Ba$_{4}$OI$_{6}$ in P6$_{3}$mc by r²SCAN+rVV10 → ε$_{s}$ 8
ordered Ge$_{0.5}$Si$_{0.5}$O$_{2}$ in I-4 by a calculation of effective masses (r²SCAN on HSE06's structure, without spin-orbit coupling) → m$_{h}$* along the lightest direction 12.73 mₑ, hole effective mass in the heaviest direction 14.26 mₑ, VB1–VB2 splitting at the VBM 0.16 eV, minimum CB to CB+1 separation ΔE$_{min}$ around the CBM 3.85 eV, smallest energy separation to the next band among states near the valence band maximum 0.00 eV
LiMg$_{2}$In$_{2}$ in R-3m by r²SCAN+rVV10 → volume 22 Å^3/atom
GaGeSe in R-3m by optB86b-vdW → calculated density 4.98 g/cm3, ΔE vs. competing phases 10 meV/atom
BiAsO$_{3}$ in Cc by r²SCAN+rVV10 → mean refractive index change per unit pressure 45.43 10⁻³ per GPa, maximum stress-optic coefficient 32.87 per TPa, maximum acousto-optical figure of merit n⁶p²/(ρv³) for longitudinal sound waves 121.97 10⁻¹⁵ s³/kg, max. Brillouin FOM (n⁷p²/ρv) 1025 10⁻⁹ m² s/kg
La$_{2}$SiCl$_{2}$ in R-3m by r²SCAN, of the electrons alone → birefringence Δn 1.773, refractive index (RI) 3.308
Pd$_{2}$PtTl in I4/mmm by r²SCAN → ω$_{log}$ (r2SCAN) 10.9 meV, λ × mean-squared phonon energy 25 meV²
Cs$_{3}$Sn$_{2}$H$_{4}$F$_{7}$ in C2/m by r²SCAN+rVV10 → formation enthalpy -2.0 eV/atom